DFT results

PBEsol predicts that CoNiSi4 (11-20) [R-3m] (t_film = 7.5 Å) has a workfunction of 5.04 eV.

rigid-ion Morse (force field) predicts that BaSr3Zr4O12 [Im-3m] has a highest Gamma-point phonon wavenumber of the calculated cell of 911.2 cm-1.

PBEsol gives the (110) surface of beta-LiAl [Fd-3m] (9.0 Å film) a workfunction of 4.13 eV.

PBE gives Cs2TlFeF6 (110) [Fm-3m] (t_film = 6.6 Å) a net magnetic moment μ of 0.50 μB per atom.

PBE predicts that Sr2ZrTiO6 (100) [I4/m] (t_film = 5.6 Å) has an ionisation energy of 5.42 eV.

LDA predicts that PbSi5GeC5 [Cm] (remark: doubtful: it includes the strain energy of another functional's geometry) has a mixing energy relative to PbSi5Ge6 and PbSi5C6 in the Cm structure of 271.2 meV/atom.

PBE+D3(BJ) gives a sheet of InGaS2 [R3m] (4 layers) (remark: doubtful) a conduction band minimum below the vacuum level of 5.35 eV.

r2SCANh predicts that a neutral Se vacancy (site 1 of 4) in MoSeTe [P3m1] (36-atom cell) (remark: doubtful) has a net spin magnetisation per cell of 0.500 Bohr magnetons and a largest atomic spin magnetic moment of 0.170 Bohr magnetons.

r2SCAN predicts that Fe_Mn in MnRh2O4 [I41/amd] (sublattice concentration 1/4) has an a of 6.073 Å, a lattice parameter c of 8.626 Å, an average bond length at the dopant site (4 nearest neighbors) of 2.004 Å and a change in average atomic volume of -0.622 %.

Measurements on TiSi2 (Fddd) find a work function of 4 eV. PBE gives C49 titanium disilicide (001) [Cmcm] (t_film = 5.3 Å) a workfunction of 4.48 eV.

r2SCAN predicts that pyrochlore lanthanum hafnium oxide has an electron band mass of 2.19 m_0.

LDA gives MoAl5 [P-1] an average DOS within approximately ±0.4 eV of the Fermi level of 0.246 states/eV per atom.

PBE gives neutral S_W in a sheet of tungsten disulphide (36-atom simulation cell) a conduction band minimum below the vacuum level of 4.62 eV.

LDA predicts that neutral V_Ge in a sheet of GeSSe (-1% in-plane biaxial strain, 36-atom supercell) has a largest atomic spin magnetic moment of 0.000 Bohr magnetons.

PBEsol predicts that In3PAsSb [Imm2] has a mean atomic volume of 29.0 A^3/atom.

PBEsol gives the (010) surface of WGeSi [Cmcm] (16.1 Å film) (remark: doubtful: it includes the strain energy of another functional's geometry) an E_surf of 2.21 J/m².

PBEsol predicts that Ca2MgCdF8 [Pmm2] (remark: doubtful: it includes the strain energy of another functional's geometry) has a mixing energy relative to CaCdF4 and CaMgF4 in the Pmmn structure of 5.392 meV/atom.

EAM (force field) gives Ag2Cu2Al [R3m] a c44 of 29.51 GPa, a Poisson's ratio (Hill) of 0.367, a longitudinal sound speed in the polycrystalline material of 4.345 km s⁻¹, a shear sound speed (polycrystalline) of 1.990 km s⁻¹ and a Debye characteristic temperature from elastic data of 269.9 K.

r2SCAN predicts that HfPtSi (110) [Pnma] (t_film = 5.0 Å) (remark: doubtful: it includes the strain energy of another functional's geometry) has an E_surf of 2.13 J/m².

PBE predicts that NaCl-type tin antimonide (001) (t_film = 15.5 Å) has an E_surf of 0.27 J/m².

As measured, SiC (3C, F-43m) has a smallest direct gap of 6.0 eV (298 K). HSE06@PBE predicts that 4H-SiC [P63mc] has a calculated smallest direct gap of 4.395 eV.

PBEsol gives a thin film exposing the (001) face of iron (thickness ~14 Å, Cu replacing the outermost Fe atoms) (remark: doubtful) a workfunction of 4.67 eV.

PBEsol gives the (100) surface of rutile VO2 [P42/mnm] (11.3 Å film) an average DOS within approximately ±0.2 eV of the Fermi level of 0.473 states/eV per atom, a spin polarization around the Fermi energy of 81.12 % and a largest atomic spin magnetic moment of 0.913 Bohr magnetons.

revPBE+D3(BJ) gives an atomically thin sheet of 6H-cadmium(II) iodide [P-3m1] (3 ML) a conduction band minimum below the vacuum level of 3.69 eV.